Calculated properties

1. clean 2×1-reconstructed Si(001) surface, band of the scissor of SiH2 bonded to C and Si (one mode per cell) at the reacting site after the step SiH3CH3(g) → SiH2CH3* + H* (at the two atoms of one dimer (bare Si and bare Si)), computational cell 2.4 nm² in area: PBEsol (remark: not checked against measurements; the product may have lower forms) out-of-plane IR intensity per cell 0.0 km/mol
2. amorphous SiO2 with a surface OH density of 4.1 nm⁻², band of the rock of CH2 bonded to C and N (mixed with the rock of CH3 bonded to C; the lower in wavenumber of 2 such; 3 modes per cell) at the reacting site before the step O-H* + O-Hf(NEtMe)3* → (O)2Hf(NEtMe)2* + HNEtMe (earlier: Hf(NEtMe)4 binds at O-H and loses NEtMe as HNEtMe), computational cell 1.5 nm² in area: PBEsol (remark: not checked against measurements; one small patch, and a learned potential made the glass) out-of-plane IR intensity per cell 1.4 km/mol